| Compound | Case | Method | Remark | Result |
|---|---|---|---|---|
| Ag in place of one Si atom 2.7 Å below the Si-terminated hexagonal MoSi2(10-11) surface | - | BEEF-vdW on rescaled rev-vdW-DF2 geometries | the same calculation in rev-vdW-DF2 missed its lab check on pure metals | E_f(Ag_Si) with respect to solid Ag and Si 2.51 eV; segregation energy relative to the equivalent site 4.5 Å below the surface (negative if this site is favored) -0.23 eV |
| substitutional In replacing one Ti atom at a depth of 0.2 Å beneath the TiN(100) surface | In moves off-site on relaxation | BEEF-vdW on rescaled rev-vdW-DF2 geometries | the same calculation in rev-vdW-DF2 missed its lab check on pure metals; run without spin, though it may be magnetic | E_subst for In replacing Ti, with μ(In) = E(InH3, gas) − (3/2)E(H2, gas) and μ(Ti) = E(solid Ti) per atom 1.00 eV; segregation energy relative to the equivalent site 4.2 Å below the surface (negative if this site is favored) -3.01 eV |
| Zn on Ta's site in amorphous Ru50Ta50 | mean over sites | PBEsol on r²SCAN geometries | not checked against measurements; a learned potential made the glass; only 2 sites gave a value | substitution energy relative to bulk Zn and bulk Ta 0.64 eV |
| In substituting for one Si atom at a depth of 0.7 Å in Si/Ti-terminated TiSi(210) | b < c < a setting, In moves off the lattice site on relaxation | RPBE on rescaled rev-vdW-DF2 geometries | the same calculation in rev-vdW-DF2 missed its lab check on pure metals | E_subst for In replacing Si, with μ(In) = E(InH3, gas) − (3/2)E(H2, gas) and μ(Si) = E(solid Si) per atom -0.15 eV; segregation energy relative to the equivalent site 5.0 Å below the surface (negative if this site is favored) -0.82 eV |
| Ag substituting for one Ti atom at a depth of 0.2 Å in Si/Ti-terminated Ti5Si3(0001) | - | BEEF-vdW on rescaled rev-vdW-DF2 geometries | the same calculation in rev-vdW-DF2 missed its lab check on pure metals | E_f(Ag_Ti) with respect to solid Ag and Ti 0.64 eV |
| Mo in place of one Al atom 2.1 Å below the Al/Ru-terminated RuAl(110) surface | - | BEEF-vdW on rescaled rev-vdW-DF2 geometries | the same calculation in rev-vdW-DF2 missed its lab check on pure metals | E_f(Mo_Al) with respect to solid Mo and Al 0.63 eV; segregation energy relative to the equivalent site 4.2 Å below the surface (negative if this site is favored) -0.02 eV |
| Pd in place of one Si atom in the top plane of the Si-terminated Mo3Si(110) surface | - | r²SCAN+rVV10 on rescaled rev-vdW-DF2 geometries | the same calculation in rev-vdW-DF2 missed its lab check on pure metals | E_f(Pd_Si) with respect to solid Pd and Si 1.57 eV; segregation energy relative to the equivalent site 3.2 Å below the surface (negative if this site is favored) 0.07 eV |
| single Ru_Al defect 5.7 Å beneath the Al-terminated NiAl(100) surface | - | rev-vdW-DF2 | this method missed its lab check on pure metals; the clean slab may be magnetic | E_f(Ru_Al) with respect to solid Ru and Al 2.08 eV |